First-principles data

When LiMnTiO4 (C2/m) is calculated with r2SCAN+U, the largest atomic moment is 4.15 μB, the magnetisation is 0.00 T and the lead of parallel spins over the best other order is -22 meV per magnetic atom.
When KMnNO4 (R-3) is calculated with r2SCAN+U, the largest atomic moment is 4.11 μB, the magnetisation is 0.00 T and the lead of parallel spins over the best other order is -108 meV per magnetic atom.